Simulation summary

[GGA-PBEsol] MoNbGe4 in Pmc21, Sn substitutional on Ge (site 1 of 4), 12.5% Sn doping: near-Fermi-level density of states (DOS, window half-width ≈ 0.4 eV) = 0.395 states/eV per atom
[rigid-ion Morse (force field)] BaSrZr2O6 in I4mm (remark: doubtful): cell volume per atom = 14.6 Å³/atom
[revPBE] NbTaAsP in Imm2, (010) slab, 5.1 Å thick film (remark: doubtful: it includes the strain energy of another functional's geometry): γ_surf = 2.39 J/m²
[r²SCAN+rVV10] PtNi3Si4 in Pm, Co substitutional on Ni (site 2 of 3), 1 out of 12: substitutional energy = -0.09 eV